| compound | symmetry | system | functional | remark | E_form [eV per atom] |
|---|---|---|---|---|---|
| Hf4TiW | Amm2, orthorhombic | - | WC | - | 0.1 |
| Hf2CS | R3m | - | DFT-HSE06 | - | -1.5 |
| NbV4Pt5 | P4/mmm, tetragonal | - | SOGGA | doubtful: it includes the strain energy of another functional's geometry | -0.6 |
| NbMoCo2Si2 | Pmn21, orthorhombic | - | DFT-r2SCAN | - | -0.6 |
| ScSbO4 | P21/c, monoclinic | - | DFT-HSE06 | - | -2.4 |
| Sc2MgS4 | Fd-3m | - | DFT-PBEsol | - | -1.8 |
| BaAg2SiSTe3 | P1 | - | DFT-PBEsol | - | -0.6 |
| Li2Cd2Ti | P4/m | - | DFT-r2SCAN | doubtful | 0.0 |
| SrVAlS4 | P4/nbm, tetragonal | - | vdW-DF | - | -1.6 |
| Zr2In | C2/m, monoclinic | - | SOGGA | doubtful: it includes the strain energy of another functional's geometry | -0.3 |
| TiRuPtAl | P4mm, tetragonal | - | DFT-PBEsol | - | -0.9 |
| In2SSe2 | C2/m, monoclinic | 2D sheet, 1 layer | HSE06+D3(BJ) | doubtful: it includes the strain energy of another functional's geometry | -0.6 |